| Compound | Case | Method | Remark | Initial-state O 1s core-level shift (CLS) from the mean O binding energy in the defect-free film [eV] | Change in the atom's initial-state O 1s binding energy on introducing the defect [eV] |
|---|---|---|---|---|---|
| glassy InGaZnO4 | O atom (bonded to 3 In and 1 Zn; 3.48 Å from the defect) at interstitial H (charge -1; as a hydroxyl; nearest metals Zn at 2.3 Å, Ga at 2.3 Å, In at 2.6 Å, Ga at 2.7 Å and Ga at 3.2 Å) | r2SCAN | not checked against measurements; a learned potential made the glass; it may ionize in a larger cell; metals trap two of the electrons, and in HSE06 such forms are almost never as stable as charge +1; includes a lasting rearrangement of the glass; without the cell's charged background, about 0.2 eV higher per unit of positive charge; with the core hole its sign may differ | 0.45 | 0.18 |